According to HSEsol, WMoSTe3 (space group P3m1) has a calculated smallest direct gap of 1.223 eV.
At the HSE06 level, Pb2HfTiO6 (space group Pmm2) shows a calculated smallest direct gap of 3.695 eV.
According to PBE, InAl3Sb4 (space group Pm) (on the lattice of InGa3Sb4) has a calculated smallest direct gap of 0.660 eV.
According to HSE06@PBE, GaAlMgO₄ (space group Imma) has a calculated smallest direct gap of 5.694 eV.